Calculations on C at a Σ = 19 (116)[1-10] symmetric tilt GB in body-centred cubic Mo (substituting for Mo 2.5 Å from the boundary plane, one solute atom per 0.61 nm²) with r²SCAN (remark: this method missed its lab check) yield an E_seg relative to an interstitial site in bulk Mo (negative if bound) of -1.07 eV.